Ir(111), with a quarter layer of O in fcc hollows (2×2), surface Ir atom (bonded to 9 Ir, and to O of the adsorbate; 1.2 Å below the adsorbate-free surface's top heavy atom) beside intact adsorbed tBuOH, coverage 0.98 per nm² | r2SCAN ΔSCF on r2SCAN+rVV10 geometries (remark: its lab check passed, but had no case like this) | core-level Ir 4f7/2 binding energy (from the Fermi level, calibrated to one measured line) 60.42 eV | core-level Ir 4f7/2 binding-energy shift (relative to the substrate's own line) -0.38 eV | initial-state part of the Ir 4f7/2 shift (relative to the substrate's own line) -0.40 eV | final-state (screening) part of the Ir 4f7/2 shift (relative to the substrate's own line) 0.02 eV